Calculated properties

Boltzmann equation in r2SCAN gives delafossite ScCuO2 (space group R-3m) (temperature: 300) a lattice thermal conductivity along the least conductive direction at 300 K (r2SCAN) of 19.0 W/mK, a mean relative spectral width of the phonon modes at 300 K from Boltzmann transport theory at the r²SCAN level of 1.76 % and a Wigner coherence term as a fraction of the total lattice thermal conductivity at 300 K (r2SCAN, Boltzmann transport) of 0.67 %.
DFT (r2SCAN) predicts that Ti2Sc2N3 (space group C2/m) has a calculated energy band gap of 0.00 eV.
r2SCAN+rVV10 predicts that Sb4O5Cl2 (space group P2_1/c) has a ρ of 4.98 g/cc, a formation energy with respect to competing phases of -5 meV/atom and a cohesion energy of 3.95 eV atom⁻¹. As measured, Sb4O5Cl2 (P21/c) has a density of 5.01 g/cm³.
Boltzmann equation in PET-MAD, on a structure that the potential relaxed and DFT didn't gives RbAgCdTe2 (space group Pnma) (temperature: 300) an average κ_L at 300 K (MLIP, BTE) of 0.43 W/mK, a MLIP-BTE lattice thermal conductivity κ_L in the best-conducting direction at 300 K of 0.50 W/mK, a min. principal κ_L (300 K, BTE, MLIP) of 0.38 W/mK, a κ_ph anisotropy ratio (max/min, 300 K, MLFF + BTE) of 1.30, a direction-averaged LTC in the isotopically pure limit at 300 K (MLP-based phonon BTE) of 0.43 W/mK and an avg. phonon linewidth/frequency (300 K, BTE, ML potential) of 6.75 %.
r2SCAN+rVV10 gives ScGeS3 (space group P-31m) a magnetization M of 0.00 μB per atom.
DFT (r2SCAN) predicts that MnFeNi6 (space group Fm-3m) has a ρ of 8.75 g/cc, a formation energy with respect to competing phases of -1 meV/atom, a cohesion energy of 4.64 eV atom⁻¹ and a total density of states (TDOS) at E_F of 0.43 per eV per atom.
the Bethe-Salpeter equation (on r2SCAN's bands) gives SnZnO2 (space group Pca2_1) (gap: G0W0) a lowest singlet exciton binding energy from the Bethe–Salpeter equation of 0.259 eV, a splitting between the lowest singlet and the lowest bright exciton of 0.000 meV, an E(first non-dark singlet) − E(S_1) of 0.000 meV, a total oscillator strength f_tot of the first bright exciton of 1.15 per nm³, a lowest bright exciton oscillator strength for optimally polarised light of 3.5 per nm³ and a ΔE_ST of 77.7 meV.
r2SCAN+rVV10 predicts that SbTeSe (space group C2/m) has a calculated energy band gap of 0.00 eV.
DFT (r2SCAN) gives La2(SeO3)2(SeO4) (space group C2/c) a mean atomic volume of 15.0 Å³/atom.
DFT (r2SCAN) predicts that Pt3Si2 (space group P21/m) has a magnetization M of 0.00 μB per atom.
Boltzmann equation in PET-MAD, on a structure that the potential relaxed and DFT didn't predicts that SnRh7Bi4AgSe11 (space group R3) (temperature: 300) has a fractional contribution of the wave-like channel to κ_ph at T = 300 K from the BTE using a machine-learning potential (MLP) of 3.72 %, a fractional four-phonon scattering rate Γ_4/Γ_tot of heat-carrying phonons at 300 K from the Boltzmann transport equation (BTE) using an ML interatomic potential of 4.2 %, a κ-weighted median phonon MFP (MLIP, BTE, 300 K) of 101.0 nm, a BTE-calculated a-axis lattice thermal conductivity κ_L at T = 300 K using a machine learning potential (MLP) of 3.64 W/mK, a lattice thermal conductivity κ_b at 300 K from BTE calculations with an ML potential of 3.64 W/mK and a MLIP-based BTE lattice thermal conductivity along c at 300 K of 3.83 W/mK.
DFT (r2SCAN) predicts that RbNaAl2(CN2)4 (space group P4122) has a K_0 of 35 GPa.
DFT (r2SCAN) gives HgCu2SiSe4 (space group I-42m) a ρ of 6.20 g/cc, a formation energy with respect to competing phases of -5 meV/atom and a cohesion energy of 3.23 eV atom⁻¹. When HgCu2SiSe4 (wurtz-stannite, Pmn21) is measured, the density is 6.248 g/cm³ (300 K, X-ray).
DFT (r2SCAN) predicts that Cu2In5O4Cl4 (space group Pmmn) has a plasma energy (minimum over polarisation directions) of 0.51 eV, a principal plasma energy ratio ħω_p,mid/ħω_p,max of 0.98, a solar absorptance of a flat surface of 64 %, a light transmittance τ_v of a layer of thickness 200 nm under daylight illumination of 2 %, a −Re(ε)/Im(ε) at a wavelength of 555 nm of 0.00 and an optical reflectance for 555 nm light of 18 %.
DFT (r2SCAN) gives AlBN2 (space group I-42d) a formation energy per atom of -1.23 eV atom⁻¹.
HSE06+D3 gives CuBTe2 (space group I-42d) a calculated energy band gap of 1.76 eV.